Calculated properties

crystal & case & theory & mean Born effective charge of Zn (perpendicular to c) [e] & mean Born effective charge of Zn (along c) [e] & mean Born effective charge of Sn (perpendicular to c) [e] & mean Born effective charge of Sn (along c) [e] & mean Born effective charge of O (perpendicular to c) [e] & mean Born effective charge of O (along c) [e] \\
\hline
ZnO (wurtzite), Sn content 2.08% of cation sites, compensating cation vacancies 2.08% of cation sites & zero stress, one Zn46SnO48 special quasirandom structure (SQS) & r2SCAN+rVV10 & 2.09 & 2.13 & 3.35 & 3.88 & -2.07 & -2.12 \\